- BaPd2CTe (P4mm), -3% biaxial strain in the (001) plane, other dimensions held: PBEsol mean distance to the nearest neighbour 2.467 Å, shortest distance from Pd to its first shell of neighbours 2.134 Å, longest distance from Pd to its first shell of neighbours 2.134 Å
- InGaS2 (P63mc), +3% biaxial strain in the (0001) plane, other dimensions held: r2SCAN+D3(BJ) mean distance to the nearest neighbour 2.460 Å, shortest distance from S to its first shell of neighbours 2.408 Å, longest distance from S to its first shell of neighbours 2.512 Å